Within r2SCAN+rVV10, KZnNpSe3 in Cmcm, No. 63 is found to have an average Bader volume of K of 21.7 Å^3, an average Bader volume of Zn of 14.4 Å^3, an average Bader volume of Np of 21.7 Å^3 and an average Bader volume of Se of 36.6 Å^3.

Within r2SCAN+rVV10, C4H10Cl4HfSe2 in P2_1, No. 4 is found to have a nearest-neighbour C–H distance of 1.09 Å, a nearest-neighbour C–Se distance of 1.95 Å and a nearest-neighbour Hf–Cl distance of 2.36 Å.

Within DFT-r2SCAN, Rb2HgO2 in I4/mmm is found to have an elastic stiffness C11 of 37.4 GPa, an elastic stiffness C12 of 18.5 GPa, an elastic stiffness C13 of 21.6 GPa, an elastic stiffness C33 of 81.6 GPa, an elastic stiffness C44 of 8.9 GPa and an elastic stiffness C66 of 19.6 GPa.

Rb2KBiF6 in Fm-3m was studied in DFT-r2SCAN, where its Bi 6p orbital occupancy per atom equals 1.0, its barycentre of the filled part of the Bi 6p band referenced to the valence band edge Ev equals -4.07 eV, its F 2p orbital occupancy per atom equals 5.7 and its barycentre of the filled part of the F 2p band referenced to the valence band edge Ev equals -2.77 eV.

ZrI4 in C2/c, No. 15 was studied in r2SCAN+rVV10, where its hole eff. mass (b direction) equals 1.6 m_e, its a-axis hole effective mass equals 1.6 m_e and its mh* (⊥ ab plane) equals 7.6 m_e.

BaLa2S4 in Pnma was studied in r2SCAN+rVV10, where its elastic stiffness C11 equals 75.2 GPa, its elastic stiffness C12 equals 38.8 GPa, its elastic stiffness C13 equals 30.7 GPa, its elastic stiffness C22 equals 109 GPa, its elastic stiffness C23 equals 48.7 GPa and its elastic stiffness C33 equals 88.5 GPa.

Within DFT-r2SCAN, Ca3CuAl3Ge2 in P-62m, No. 189 is found to have a reflectivity for light of wavelength 450 nm of 54 %, a reflectivity for light of wavelength 550 nm of 58 %, a reflectivity for light of wavelength 633 nm of 59 % and a reflectivity for light of wavelength 650 nm of 59 %.

Within r2SCAN+rVV10, La3MgO in Pm-3m is found to have an incompressibility of 60 GPa.

Within r2SCAN+rVV10, RbCuMgSe2 in Cmme is found to have an a-axis hole effective mass of 0.75 m_e, a hole effective mass along c of 2.1 m_e and a hole eff. mass (b direction) of 15 m_e.

Nb2BeGe in P2_1/m, No. 11 was studied in DFT-r2SCAN, where its ε1 at 633 nm equals 3.2 and its Im(ε) at 633 nm equals 20.

Within r2SCAN shifted to the HSE06 gap, Na3AgSn2O6 in C2/m, No. 12 is found to have a long-wavelength limit of the optical refractive index n∞ of 1.87, a clamped-ion dielectric permittivity ε(∞) of 3.49, a n at 589 nm of 1.91, a double refraction at long wavelengths of 0.070, a birefringence Δn at 589 nm of 0.081 and a threshold energy for direct absorption of 1 per micrometer of 3.60 eV.

ScTiCo4Al2 in P4/mmm, No. 123 was studied in DFT-r2SCAN, where its DOS(EF) equals 0.24 per eV per atom.

Within DFT-r2SCAN, Y2Au3Zn in Fmmm, No. 69 is found to have an interband part of Im ε(ω) at a photon energy of 0.5 eV of 68, an interband part of Im ε(ω) at a photon energy of 0.75 eV of 53, an interband part of Im ε(ω) at a photon energy of 1 eV of 36, an interband part of Im ε(ω) at a photon energy of 1.25 eV of 22, an interband part of Im ε(ω) at a photon energy of 1.5 eV of 15 and an interband part of Im ε(ω) at a photon energy of 2 eV of 11.

CuSnAsSe3 in P2_1/m, No. 11 was studied in r2SCAN shifted to the HSE06 gap, where its n(589 nm) at 22° from the a axis equals 4.49, its principal index of refraction at λ = 589 nm with vibration direction 11° from c equals 4.22 and its refractive index for 589 nm light polarised parallel to the b-axis equals 6.06.

Within r2SCAN+rVV10, KBCl4 in P2_1/m, No. 11 is found to have an absolute value of the nuclear quadrupole coupling constant of boron of 0.017 MHz and a highest pure quadrupole resonance frequency of boron of 0.008 MHz.

Within DFT-HSE06, CaAg2GeF8 in P2/m, No. 10 is found to have a calculated band gap of 3.68 eV.

Within r2SCAN+rVV10 shifted to the HSE06 gap, C13H9ClN2O2 in P2_1, No. 4 is found to have a n(589 nm) at 15° from the a axis of 1.66, a refractive index for 589 nm light polarised parallel to the b-axis of 2.13 and a principal index of refraction at λ = 589 nm with vibration direction 11° from c of 2.73.

Within DFT-r2SCAN, ErAuAl in Pnma, No. 62 is found to have an elastic stiffness C11 of 172 GPa, an elastic stiffness C12 of 68.3 GPa, an elastic stiffness C13 of 70.2 GPa, an elastic stiffness C22 of 178 GPa, an elastic stiffness C23 of 87.0 GPa and an elastic stiffness C33 of 166 GPa.

K2SrCdF6 in P2_1/c, No. 14 was studied in DFT-r2SCAN, where its average Bader volume of K equals 19.8 Å^3, its average Bader volume of Sr equals 16.9 Å^3, its average Bader volume of Cd equals 14.4 Å^3 and its average Bader volume of F equals 17.3 Å^3.

Mg6Cu16Si7 in Fm-3m, No. 225 was studied in DFT-r2SCAN, where its Fermi-level DOS projected onto Cu 3d orbitals (per eV per Cu atom) equals 0.062 and its Fermi-level DOS projected onto Si 3p orbitals (per eV per Si atom) equals 0.25.

SrSnO3 in P4/mbm, No. 127 was studied in DFT-r2SCAN, where its average Bader volume of Sr equals 16.2 Å^3, its average Bader volume of Sn equals 9.4 Å^3 and its average Bader volume of O equals 13.6 Å^3.

alpha-SrTa2O6 was studied in DFT-r2SCAN, where its Vzz at the Sr nucleus equals 7.18 ×10²¹ V/m², its Sr-site field-gradient asymmetry parameter equals 0.10, its absolute value of the nuclear quadrupole coupling constant of strontium equals 53.0 MHz, its highest pure quadrupole resonance frequency of strontium equals 8.82 MHz, its Vzz at the Ta nucleus equals -10.8 ×10²¹ V/m² and its Ta-site field-gradient asymmetry parameter equals 0.53.

Within DFT-r2SCAN, Cu5Al4 in I4/mmm, No. 139 is found to have a shear elastic modulus of 51.0 GPa, a modulus of elasticity of 136 GPa, a Poisson ratio (ν) of 0.33, a density of 6.11 g/cc, a bulk modulus (K) of 133 GPa and a universal anisotropy factor AU of 0.16.

BaGe in I4_1/amd, No. 141 was studied in DFT-r2SCAN, where its wavelength of the dip in R(λ) equals 540 nm and its reflectivity at the bottom of the spectral dip equals 38 %.